Simulation summary

trigonal Bi1 O6 Sb1 Sr1 in P-31c, #163, 300 K / r²SCAN / frequency ω at which the normalized cumulative κ_L reaches 50%: 57 cm-1 / frequency ω at which the normalized cumulative κ_L reaches 90%: 127 cm-1
tetragonal Ag1 Al1 Se4 Si1 in I-4, #82, 300 K / r2SCAN+rVV10 / frequency ω at which the normalized cumulative κ_L reaches 50%: 28 cm-1 / frequency ω at which the normalized cumulative κ_L reaches 90%: 94 cm-1
beta-Si3N4, 300 K / r²SCAN / frequency ω at which the normalized cumulative κ_L reaches 50%: 172 cm-1 / frequency ω at which the normalized cumulative κ_L reaches 90%: 380 cm-1
CuMnTe4O10 in P42/nbc, at 300 K / r2SCAN+U / frequency ω at which the normalized cumulative κ_L reaches 50%: 39 cm-1 / frequency ω at which the normalized cumulative κ_L reaches 90%: 176 cm-1
monoclinic Ge1 Pd1 S2 Se1 in C2/m, #12, 300 K / r2SCAN+rVV10 / frequency ω at which the normalized cumulative κ_L reaches 50%: 64 cm-1 / frequency ω at which the normalized cumulative κ_L reaches 90%: 130 cm-1
orthorhombic O4 Sr1 Y2 in Cmcm, #63, 300 K / r²SCAN / frequency ω at which the normalized cumulative κ_L reaches 50%: 81 cm-1 / frequency ω at which the normalized cumulative κ_L reaches 90%: 196 cm-1
orthorhombic B1 Cr1 Mg1 O4 in Pnma, #62, 600 K / r2SCAN+U / frequency ω at which the normalized cumulative κ_L reaches 50%: 122 cm-1 / frequency ω at which the normalized cumulative κ_L reaches 90%: 260 cm-1
triclinic Ga1 Se2 in P-1, #2, 300 K / r2SCAN+rVV10 / frequency ω at which the normalized cumulative κ_L reaches 50%: 43 cm-1 / frequency ω at which the normalized cumulative κ_L reaches 90%: 102 cm-1
β-FeSe in P4/nmm, at 300 K / r2SCAN+rVV10 / frequency ω at which the normalized cumulative κ_L reaches 50%: 45 cm-1 / frequency ω at which the normalized cumulative κ_L reaches 90%: 180 cm-1
orthorhombic Cs1 Cu1 O2 in Cmcm, #63, 300 K / r²SCAN / frequency ω at which the normalized cumulative κ_L reaches 50%: 198 cm-1 / frequency ω at which the normalized cumulative κ_L reaches 90%: 322 cm-1
monoclinic Ba1 Cu1 F7 Mg1 in P21/c, #14, 600 K / r²SCAN / frequency ω at which the normalized cumulative κ_L reaches 50%: 45 cm-1 / frequency ω at which the normalized cumulative κ_L reaches 90%: 161 cm-1
orthorhombic Ba2 Fe1 In1 O5 in Imma, #74, 300 K / r2SCAN+U / frequency ω at which the normalized cumulative κ_L reaches 50%: 53 cm-1 / frequency ω at which the normalized cumulative κ_L reaches 90%: 273 cm-1
monoclinic Ge2 O7 Sr1 Ti1 in C2, #5, 600 K / r²SCAN / frequency ω at which the normalized cumulative κ_L reaches 50%: 76 cm-1 / frequency ω at which the normalized cumulative κ_L reaches 90%: 324 cm-1
monoclinic Mn2 O7 P1 V1 in Cm, #8, 300 K / r2SCAN+U / frequency ω at which the normalized cumulative κ_L reaches 50%: 70 cm-1 / frequency ω at which the normalized cumulative κ_L reaches 90%: 203 cm-1
C40 WSi2, 600 K / r²SCAN / frequency ω at which the normalized cumulative κ_L reaches 50%: 90 cm-1 / frequency ω at which the normalized cumulative κ_L reaches 90%: 235 cm-1
orthorhombic B4 Mn1 in Pnnm, #58, 300 K / r²SCAN / frequency ω at which the normalized cumulative κ_L reaches 50%: 164 cm-1 / frequency ω at which the normalized cumulative κ_L reaches 90%: 323 cm-1
rhombohedral Lu1 Te2 Tl1 in R-3m, #166, 300 K / r2SCAN+rVV10 / frequency ω at which the normalized cumulative κ_L reaches 50%: 29 cm-1 / frequency ω at which the normalized cumulative κ_L reaches 90%: 106 cm-1
monoclinic Mg2 Na3 O16 P5 in P2/c, #13, 600 K / r²SCAN / frequency ω at which the normalized cumulative κ_L reaches 50%: 66 cm-1 / frequency ω at which the normalized cumulative κ_L reaches 90%: 536 cm-1
monoclinic Fe1 Ta1 Te3 in P21/m, #11, 300 K / r2SCAN+rVV10 / frequency ω at which the normalized cumulative κ_L reaches 50%: 35 cm-1 / frequency ω at which the normalized cumulative κ_L reaches 90%: 74 cm-1
tetragonal As2 O5 in P41212, #92, 300 K / r²SCAN / frequency ω at which the normalized cumulative κ_L reaches 50%: 84 cm-1 / frequency ω at which the normalized cumulative κ_L reaches 90%: 193 cm-1
Sr3Ga3Ge2NbO14 in P321, at 300 K / r²SCAN / frequency ω at which the normalized cumulative κ_L reaches 50%: 52 cm-1 / frequency ω at which the normalized cumulative κ_L reaches 90%: 230 cm-1
MgCoO2 in P21/m, at 600 K / r2SCAN+U / frequency ω at which the normalized cumulative κ_L reaches 50%: 93 cm-1 / frequency ω at which the normalized cumulative κ_L reaches 90%: 316 cm-1
hexagonal Ca1 Mg1 Sn1 in P-62m, #189, 300 K / r²SCAN / frequency ω at which the normalized cumulative κ_L reaches 50%: 46 cm-1 / frequency ω at which the normalized cumulative κ_L reaches 90%: 95 cm-1
rhombohedral Al1 O3 Y1 in R-3c, #167, 300 K / r²SCAN / frequency ω at which the normalized cumulative κ_L reaches 50%: 297 cm-1 / frequency ω at which the normalized cumulative κ_L reaches 90%: 557 cm-1